DFT results

crystal; space group; system; functional; E_surf [J m-2]
BaS2; C2/c; (10-1) slab; r²SCAN+rVV10; 0.36